DFT results

formula & space group & system & functional & remark & result \\
\hline
organosilicate glass (SiCOH) with CH2 as a quarter of its bridges (modelled as Si32C16O48H32) & - & reaction Si-O + H2O → Si-OH + H-O of one molecule with one Si-O bond, at one 1.64 Å bond picked as typical, with the attacked Si bonded to 2 O and 2 C, and the leaving O to 2 Si at an angle of 131° to the bond & rev-vdW-DF2 on r2SCAN+rVV10 geometries & barely checked against measurements; the glass is a bond-switching model; probably about 0.2 eV too low, to judge by coupled cluster on molecules; the highest of 2 saddles & transition-state energy relative to the gas-phase molecule and pristine glass 1.32 eV; barrier to reaction from the molecule's energetically most favourable state beside the bond 1.84 eV \\
reaction of adsorbed H2O with adsorbed Cl to form adsorbed HCl and adsorbed OH on the Si-terminated (10-12) facet of NbSi2 & - & - & harmonic transition-state theory on optB88-vdW//rev-vdW-DF2 & the same calculation in rev-vdW-DF2 missed its lab check on barriers & log10(k_f/s⁻¹) at 200 °C, per site at unit coverages 6.4; log10(k_f/s⁻¹) at 300 °C, per site at unit coverages 7.2; log10(k_f/s⁻¹) at 400 °C, per site at unit coverages 7.8; log10 of the site-normalized backward rate constant in s⁻¹ at unit coverages, 300 °C 9.4 \\
reaction Ti(CH3)2(Cp)* → Ti(CH3)2* + (Cp)* on Si-terminated C54-TiSi2(111) & - & - & harmonic transition-state theory on r2SCAN+rVV10//rev-vdW-DF2 & the same calculation in rev-vdW-DF2 missed its lab check on barriers; the path may rise further; only an estimate, as no saddle converged & log10 of the forward rate constant in s⁻¹ at 200 °C -0.2; log10 of the forward rate constant in s⁻¹ at 300 °C 2.0; log10 of the forward rate constant in s⁻¹ at 400 °C 3.6 \\
ZrO2:Y,Sc (P21/c monoclinic), Y on 6.25% and Sc on 6.25% of cation sites, compensating vacancies on 3.12% of O sites & - & σ = 0, single SQS configuration, Zr28Y2Sc2O62 & DFT (LDA) & not checked against measurements; a more distorted form of the stress-free polar phase is lower & energy referenced to the polar Pca21 structure -28.5 meV per formula unit \\
bare NiAl(110) & - & surface Ni atom (bonded to H, 6 Al and 4 Ni, and to Al of the adsorbate; 0.1 Å above the adsorbate-free surface's top heavy atom; one of 2 alike) beside intact adsorbed AlH3(NMe3), coverage 1.08 per nm² & r2SCAN on r2SCAN+rVV10 geometries & - & ground-state Bader charge of Ni -1.53 e; Bader charge of Ni with the core hole (hole charge included) -0.68 e \\
fluorine-terminated m-HfO2(-111) with a F surface density of 18.3 nm⁻² & - & ligand transfer F* + AlCl(CH3)2 → CH3* + AlFCl(CH3), which hands CH3 to a top Hf atom (originally bonded to 5 F and 3 O; already with 1 CH3 in place of as many F), 1.31 nm² supercell & rev-vdW-DF2//r2SCAN+rVV10 & not checked against measurements; the starting surface has a lower form; the surface is metastable, as it has a lower form & ΔE_ads before reaction (negative if bound) -1.22 eV; reaction energy from the separated reactants to the separated products, in the surface's lowest form found 0.75 eV \\
wurtzite GaN with 8.33% B on the cation sublattice & - & single-domain, fully relaxed Ga44B4N48 supercell, one special quasi-random structure & DFT-HSE06 & not checked against measurements & stiffness coefficient C11 388 GPa; stiffness coefficient C12 138 GPa; stiffness coefficient C13 102 GPa; stiffness coefficient C33 416 GPa; stiffness coefficient C44 107 GPa \\
reaction of F⁻ with the GeH(GeH3)(OH)–H cluster model of Ge that breaks the Ge–H bond in water & - & with 3 extra explicit water molecules and 1 M etchant, via an associative route & r2SCAN-D4/SMD//B3LYP-D4 & this method missed its lab check; rough, as its top isn't a saddle; ωB97M-V's barriers for Ge and SiGe are far above those from measured etch rates & Gibbs free energy barrier at 25 °C (largest rise from the reactants or any preceding minimum) 135.6 kJ/mol; log10 of the per-bond transition state theory rate in s⁻¹ at 25 °C in 1 M etchant -11.0 \\
Cu(vtms) adsorbed on Cu(111) & - & vtms: vinyltrimethylsilane, SiC5H12 & rev-vdW-DF2 & - & net Bader charge of the adsorbate 0.21 e; work function shift on adsorption at 1 adsorbate per 0.9 nm² -1.02 eV; highest harmonic vibrational frequency of the adsorbate 3088 cm-1 \\
alpha-Ga2O3 & R-3c & H on O's site, charge +1, no free-carrier scattering, 1e20 defects/cm³, averaged over directions & PBEsol (partly with r2SCAN force constants) + T-matrix and Boltzmann transport & the same calculation in r2SCAN missed its lab check on dopants that give free carriers; the defect's scattering is probably a little low & κ_L (300 K, defect IFC perturbation only) 14.2 W/(m K) \\
clean (110) surface of tungsten & - & reaction MoOCl4 → MoOCl3* + Cl* at a full inhibitor layer of acetylacetone (enol) (bound by Hacac → C5H7O2* + ½ H2; 2.7 per nm²), less one molecule per cell,, surface cell area 1.48 nm² & optB88-vdW//r2SCAN+rVV10 & not checked against measurements & E_TS − E(separated reactants) -4.43 eV; reaction barrier from the adsorbed state 1.00 eV \\
NH2/NH-terminated amorphous Si3N4 (4.3 NH2/nm², 4.3 NH/nm²) & - & reaction APTES → C9H22NO3Si* + H* (by N-H scission, opening one of the surface's Si-N bonds; APTES = (3-aminopropyl)triethoxysilane), surface cell area 1.16 nm² & HSE06-D3(BJ)//r2SCAN+rVV10 & r2SCAN+rVV10 missed its lab check on barriers; crowded by its periodic images; its edge-sharing tetrahedra may be unusually reactive; one patch of a glass that a learned potential made; the slab has a lower form & reaction barrier from the adsorbed state 1.43 eV; E_TS − E(separated reactants) -0.02 eV \\